HSE06 predicts that Ca on Ga's site next to a vacancy of N in wurtzite GaN [P63mc] (charge +1, spin 1/2, about Cs symmetry, nucleus: Ga with 4 N at 1.93 to 2.03 Å, 6.27 Å from the atom with the most spin) has a ⁶⁹Ga quadrupole coupling constant of 20.1 MHz, an asymmetry parameter of the electric-field-gradient (EFG) tensor of 0.38, an atomic spin population (Voronoi partitioning) of 0.002 electrons, a s contribution to the site's PAW-sphere spin magnetisation of 0.001 electrons and a p-orbital spin population in the atom's PAW sphere of 0.001 electrons.
r²SCAN on HSE06 geometries gives the complex formed by a H interstitial defect and a Be-for-Ga substitution (H_i–Be_Ga) in beta-gallium oxide (charge +1, spin 1/2, on the Ga site with 4 O at a mean 1.84 Å, about C1 symmetry, nucleus: Ga with 4 O at 1.83 to 1.87 Å, 3.23 Å from the atom with the most spin) a ⁶⁹Ga quadrupole coupling constant of 20.7 MHz and an atomic spin population (Voronoi partitioning) of -0.003 electrons.
DD-PBE0 on HSE06 geometries gives the complex formed by a Ga-for-Al substitution and a Ca-for-Al substitution (GaAl–CaAl) in alpha-alumina (charge 0, spin 1/2, about C1 symmetry, nucleus: Ga with 5 O at 1.84 to 2.10 Å, part of the defect, 2.3 Å from the atom with the most spin) a ⁶⁹Ga quadrupole coupling constant of 23.3 MHz and an atomic spin population (Voronoi partitioning) of -0.009 electrons.